{"formula": "Au₅ScSi", "sg": "P4/mmm", "xc": "MACE-MPA-0 (machine-learned potential)", "V/N [Å^3/atom]": 18.3}
{"formula": "PbSi5C2", "sg": "Amm2", "xc": "hybrid DFT (HSE06)", "V/N [Å^3/atom]": 16.4}
{"formula": "HfSnSe4", "sg": "P2/m", "xc": "r2SCAN+D3(BJ)", "V/N [Å^3/atom]": 26.0}
{"formula": "BrGaI₂", "sg": "P1̄", "case": "at 4 gigapascals", "xc": "rVV10", "V/N [Å^3/atom]": 31.2}
{"formula": "La₄S₂Se₃Te", "sg": "Pm", "xc": "r2SCAN+D3(BJ)", "V/N [Å^3/atom]": 32.9}
{"formula": "BiInNi₂Ti₂", "sg": "I4̄2d", "xc": "HISS", "V/N [Å^3/atom]": 17.3}
{"formula": "ordered Bi₂S₀.₅Se₂.₅", "sg": "C2/m", "xc": "hybrid DFT (HSE06)", "V/N [Å^3/atom]": 30.8}
{"formula": "Cd₃MgSeTe₃", "sg": "Pmm2", "case": "+2% uniaxial deformation along [010]", "xc": "optPBE-vdW", "V/N [Å^3/atom]": 34.4}
{"formula": "Na2Cd2SSe2", "sg": "C2/m", "xc": "optB88-vdW", "V/N [Å^3/atom]": 27.1}
{"formula": "BaITe", "sg": "Immm", "xc": "PET-MAD-S 1.6 (machine-learned potential)", "V/N [Å^3/atom]": 44.5}
{"formula": "CuGaZn", "sg": "P4/nmm", "xc": "PET-MAD-S 1.6 (machine-learned potential)", "V/N [Å^3/atom]": 15.8}
{"formula": "FrSe₂Y", "sg": "R3̄m", "xc": "hybrid DFT (HSE06)", "V/N [Å^3/atom]": 33.2}